Computed values

[r2SCAN-L] A15 SnTa3, -1.5% uniaxial strain along [111], other dimensions held: DOS within ~0.2 eV of E_F = 1.147 states/eV per atom, elastic strain energy = 2.775 meV per atom, uniaxial tensile stress (negative in compression) = -2.770 GPa
[PBEsol] HfTi3CN2 [Imm2]: DOS within ~0.2 eV of E_F = 0.698 states/eV per atom, modulus of rigidity (Hill average) = 125.2 GPa, Young's modulus E in the Hill approximation = 317.3 GPa, ν_VRH = 0.267, aggregate compressional wave velocity V_P = 7.283 km/s, transverse elastic wave velocity in the polycrystal = 4.104 km/s
[r2SCAN] CoFe2Ge [P4/mmm], +0.5% biaxial strain in the (100) plane: DOS within ~0.2 eV of E_F = 0.628 states/eV per atom, Fermi velocity averaged over the Fermi surface = 4.305 10⁵ m/s, spin polarization P close to the Fermi level = -45.57 %, largest local magnetic moment (spin contribution) = 2.912 Bohr magnetons, elastic strain energy = 0.375 meV per atom, average in-plane stress (σ_xx + σ_yy)/2 (tensile > 0) = 0.932 GPa
[BLYP] C4Ti2V3 [C2/m], at 12 GPa: DOS within ~0.2 eV of E_F = 0.425 states/eV per atom
[HSE06] AlRhSr2 [R3m]: DOS within ~0.2 eV of E_F = 0.502 states/eV per atom, Fermi velocity averaged over the Fermi surface = 5.084 10⁵ m/s
[HSE06] Pt7Ni2 [P-31m], at 2.5 GPa: DOS within ~0.2 eV of E_F = 0.504 states/eV per atom, spin polarization P close to the Fermi level = -6.29 %, largest local magnetic moment (spin contribution) = 1.482 Bohr magnetons
[r2SCAN] As4B2Ga3N [R3m]: DOS within ~0.2 eV of E_F = 0.053 states/eV per atom
[LDA] PtS2Se2Zr [P3m1]: DOS within ~0.2 eV of E_F = 0.147 states/eV per atom
[LDA] B20 NiSi: DOS within ~0.2 eV of E_F = 0.331 states/eV per atom
[SOGGA11] ScTiAg4Al2 [P4/mmm]: DOS within ~0.2 eV of E_F = 0.367 states/eV per atom
[MS2] C3Hf2Mo [P3m1]: DOS within ~0.2 eV of E_F = 0.604 states/eV per atom
[r2SCAN] SnGe5Pb2 [R3m]: DOS within ~0.2 eV of E_F = 0.267 states/eV per atom
[rev-vdW-DF2] Al3CuY2 [Cm]: DOS within ~0.2 eV of E_F = 0.667 states/eV per atom
[LDA] As4SbY5 [Immm]: DOS within ~0.2 eV of E_F = 0.125 states/eV per atom
[r2SCAN] Ge2Ta [P4/nmm]: DOS within ~0.2 eV of E_F = 0.353 states/eV per atom, polarization-averaged intraband plasma energy = 4.338 eV, ω_p (basal plane) = 5.001 eV, free-carrier plasma energy in the c direction = 2.535 eV, ρ_0λ averaged over transport directions = 16.12 10⁻¹⁶ Ω m², resistivity–mean free path product in the basal plane = 12.02 10⁻¹⁶ Ω m²
[WC] MgNi2Si2 [I4/mmm]: DOS within ~0.2 eV of E_F = 0.498 states/eV per atom